Computed values

[rVV10] NiPtO4 (space group P-3m1) (remark: doubtful: the gap is so narrow that the bands may be inverted): mean electron mass = 1.23 m_e